DFT results

Formula  Symmetry  Case  Method  Remark  Defect formation energy [eV]
Ti2Sn3  Cmce  neutral Ti vacancy, site 8f at 0 0.08 0.55, Ti-rich  r2SCAN meta-GGA  -  1.96
rhombohedral Zr5Ga2C3 (zirconium gallium carbide)  No. 166  neutral C monovacancy, site 6c at 0 0 0.36, C-rich  r2SCAN meta-GGA  -  2.93
LaCu2In  Fm-3m  neutral Cu vacancy, Cu-rich  r2SCAN meta-GGA  -  -0.05
tetragonal AgMg2AlS4 (silver magnesium aluminum sulfide)  No. 121  neutral Ag monovacancy, Ag-rich  r2SCAN meta-GGA  -  1.63
alpha″-Fe8N  -  neutral N monovacancy, N-rich  r2SCAN meta-GGA  -  0.99
Pd13Te3  Fd-3m  neutral Pd vacancy, site 8a at 0.12 0.12 0.12, Pd-rich  r2SCAN meta-GGA  -  0.28
half-Heusler ScPtSb  -  neutral Sb monovacancy, Sb-rich  r2SCAN meta-GGA  ends as Pt on Sb's site beside a vacancy of Pt  4.21
tetragonal lutetium pyrogermanate  -  neutral Lu monovacancy, Lu-rich  r2SCAN meta-GGA  -  14.88
hexagonal Mo15Se19 (molybdenum selenide)  No. 176  neutral Se monovacancy, site 4e at 0 0 0.16, Se-rich  r2SCAN meta-GGA  -  2.46
tetragonal BaAgZr2F11 (barium silver zirconium fluoride)  No. 88  neutral Ag monovacancy, Ag-rich  r2SCAN meta-GGA  -  1.01
rhombohedral silver chromium disulfide  No. 160  neutral Ag monovacancy, Ag-rich  r2SCAN meta-GGA  -  0.70
tetragonal MoFe4Al3 intermetallic  No. 123  neutral Fe monovacancy, Fe-rich  r2SCAN meta-GGA  -  0.90
cubic Sc3ZnN (scandium zinc nitride)  No. 221  neutral Sc monovacancy, Sc-rich  r2SCAN meta-GGA  -  2.88
rhombohedral Sr6BiAl(BO3)6  No. 148  neutral Al monovacancy, Al-rich  r2SCAN meta-GGA  -  11.01
orthorhombic barium tetratitanate  No. 59  neutral Ti monovacancy, site 4e at 0.25 0.54 0.69, Ti-rich  r2SCAN meta-GGA  -  12.15
tetragonal MgCd4O5 (magnesium cadmium oxide)  No. 82  neutral O monovacancy, site 2c at 0 0.5 0.25, O-rich  r2SCAN meta-GGA  -  2.46
tetragonal Ca2ZnN2 (calcium zinc nitride)  No. 139  neutral Zn monovacancy, Zn-rich  r2SCAN meta-GGA  -  2.91
orthorhombic Ba5P4 (barium phosphide)  No. 64  neutral P monovacancy, site 8f at 0 0.1 0.6, P-rich  r2SCAN+rVV10  -  2.36
hexagonal V2RhC (vanadium rhodium carbide)  No. 194  neutral vanadium monovacancy, V-rich  r2SCAN meta-GGA  -  3.77
orthorhombic TiSn7O16 (titanium tin oxide)  No. 71  neutral O monovacancy, site 4e at 0.3 0 0, O-rich  r2SCAN meta-GGA  -  4.38
Tb2S3  Pnma  neutral Tb vacancy, site 4c at 0.01 0.25 0.19, Tb-rich  r2SCAN meta-GGA  -  8.22
Zr4CN3  Pm-3m  neutral C vacancy, C-rich  r2SCAN meta-GGA  -  1.35
monoclinic Ca7Ge2NbN9  No. 11  neutral N monovacancy, site 2e at 0.23 0.25 0.74, N-rich  r2SCAN meta-GGA  -  2.04
Zr2Al4C5  R-3m  neutral C vacancy, site 6c at 0 0 0.14, C-rich  r2SCAN meta-GGA  -  0.09